DFT results

When a peroxide defect formed by hole self-trapping (charge state +2) in a-In2O3 (on atoms within a few Å of an O site at the top of the valence band, originally bonded to In at 2.06 Å, In at 2.12 Å, In at 2.35 Å) is calculated with HSE06 (remark: a learned potential made the glass; not checked against measurements, and a related check on crystals missed; a single hole may be bound too weakly; one site in one model), the effective U of the defect is -0.99 eV.

When S on Si's site next to interstitial Cl in diamond cubic Si (Fd-3m) (charge +1) is calculated with r2SCAN (remark: such values missed their lab check; one k-point can split like atoms by about 0.3 eV; the frozen core may make Si's shifts 10 to 20% too large), the silicon 2p initial-state chemical shift in binding energy, referenced to the perfect lattice and averaged over the 2 atoms in the higher-valued of 2 distinct sets lying 3.9 Å from the centre of the defect is 0.46 eV, the initial-state Si 2p core-level shift ΔEB with respect to the perfect crystal for the atom at 4.0 Å from the defect centre is 0.21 eV, the Si 2p binding-energy shift from the defect-free crystal in the initial-state approximation (average of 3 atoms 4.2 Å from the defect center) is 0.15 eV, the initial-state Si 2p core-level shift ΔEB with respect to the perfect crystal for the atom at 4.4 Å from the defect centre is 0.24 eV and the Si 2p binding-energy shift from the defect-free crystal in the initial-state approximation (average of 2 atoms 4.5 Å from the defect center) is 0.24 eV.

We ran r2SCAN+rVV10 on the ligand transfer O* + NbF5 → O-NbF4* + F*, which hands F to a top Cu atom (originally bonded to 3 O) on bare CuO(111) (1.39 nm² cell) (remark: r2SCAN+rVV10 distorts this crystal's cell) and found that its zero-point correction to the activation barrier from the adsorbed state is 0.00 eV, its ZPE correction to the transition-state energy (vs. separated reactants) is 0.02 eV, its ΔZPE_ads (before reaction) is 0.02 eV and its reaction ZPE change, ΔZPE_rxn (product minus separated reactants) is 0.01 eV.

We ran r2SCAN on an In atom (bonded to 5 O; 3.85 Å from the defect) at an O vacancy holding one H (charge +1; as H on metal; the missing O was bonded to 3 In and 1 Zn; nearest metals In at 2.0 Å, In at 2.4 Å, In at 2.5 Å, Zn at 2.9 Å and In at 3.4 Å) in a-In–Ga–Zn–O with cation ratio In:Ga:Zn = 5:1:3 (remark: such values missed their lab check, which had only other elements; a learned potential made the glass; the structure isn't a minimum in HSE06) and found that its indium-115 quadrupolar coupling C_Q is 254 MHz and its ηQ is 0.38.